DFT results

- VSn3S7Se (P3m1), -2% biaxial strain in the (0001) plane: HSE06+D3(BJ) largest on-site spin moment 1.151 Bohr magnetons
- ordered Hf0.25Zr0.25Ti0.5Se2, two-dimensional (2D) nanosheet, +0.5% uniaxial strain in its plane, at right angles to a shortest lattice vector: MS2 ionisation energy 5.54 eV
- tetragonal MgLaIrGe2 (#119), +3.6% uniaxial strain along [001]: r2SCAN meta-GGA volume 20.0 Å³/atom
- orthorhombic FePbGe (#46): MACE-MPA-0 (machine-learned potential) lowest ω_opt(Γ) (< 0 if imaginary) 61.32 1/cm
- monoclinic Ni2Ag2Cu3Al3 (#8), at 12 GPa: r2SCAN meta-GGA volume 12.8 Å³/atom
- monoclinic NiTlSe (#12): PBEsol+DMFT maximum PM-phase persistent d-shell moment 0.086 Bohr magnetons, maximum equal-time d-shell moment 0.997 Bohr magnetons, quasiparticle mass renormalisation 1.269
- tetragonal Co2B (#140), -1% uniaxial strain along [110]: SOGGA11 net magnetic moment μ 0.65 μB per atom; vs measured: unstrained Co2B (Al2Cu type, I4/mcm): saturation moment per atom = 0.507 μB (bulk magnetic measurements)
- tetragonal LaPtPb2Si (#107), +2.4% uniaxial strain along [110], other dimensions held: PET-OMAD-S (machine-learned potential) elastic strain energy 4.489 meV atom⁻¹, stress along the uniaxial loading direction (positive for tension) 2.332 GPa
- triclinic ordered MgSnSb0.5P0.5As (#1): HSE06 hybrid DFT calculated Eg^dir 1.156 eV
- NaAuC2 (P4/mmm), +2% biaxial strain in the (001) plane, other dimensions held: r2SCAN meta-GGA elastic strain energy 2.436 meV atom⁻¹, mean in-plane stress σ∥ (positive = tensile) 1.028 GPa
- CuAu-ordered GaP0.5As0.5 (#115), +1% biaxial strain in the (001) plane: r²SCAN+rVV10 elastic strain energy 2.267 meV atom⁻¹, mean in-plane stress σ∥ (positive = tensile) 1.433 GPa
- tetragonal Zr5Cu2Al (#139): PET-OMat-S (machine-learned potential) elastic tensor component C44 59.16 GPa, Poisson's ratio from the Hill-averaged bulk and shear moduli 0.328, polycrystalline P-wave velocity 4.807 km s⁻¹, polycrystalline transverse sound velocity 2.433 km s⁻¹, θD from elastic constants 303.6 K
- C10H18Br2N4S2Sn (P-1): DFT-LDA (remark: doubtful: it includes the strain energy of another functional's geometry) E_f -0.28 eV per atom
- tetragonal NbRhAl5 (#123): rSCAN volume 16.0 Å³/atom
- tetragonal Ir8Co (#139): HSE06 hybrid DFT density of states N(E) averaged over approximately EF ± 0.2 eV 0.711 states/eV per atom
- tetragonal Ti2Ni4CdGa (#123), on the lattice of Ti2Ni4InGa: HSE06 hybrid DFT (remark: doubtful: it relaxed to a cell whose proportions differ from the given one's by over 8%) density of states N(E) averaged over approximately EF ± 0.2 eV 0.571 states/eV per atom
- monoclinic ordered WGe0.5Sn1.5 (#8), +6.75% shear strain between [010] and [001]: optB88-vdW density of states N(E) averaged over approximately EF ± 0.2 eV 0.301 states/eV per atom
- orthorhombic Cl (#64), at 6 GPa: r²SCAN+D3(BJ) lowest ω_opt(Γ) (< 0 if imaginary) 74.33 1/cm
- monoclinic SrTaH7 (#11): DFT-LDA (remark: doubtful) me* 2.30 m₀
- Y2Pt3PdZn2 (P3m1): rev-vdW-DF2 calculated VBM–CBM gap 0.00 eV
- Ag3Co5 (Pmm2): DFT (PBEsol) net magnetic moment μ 1.05 μB per atom
- tetragonal SrPd2CdAl (#119): DFT (PBEsol) volume 21.0 Å³/atom
- BiTaO4 (P-4m2): DFT (PBEsol) E_f -2.07 eV per atom
- tetragonal In4BiS3 (#139), at 1.5 GPa: r2SCAN meta-GGA volume 24.0 Å³/atom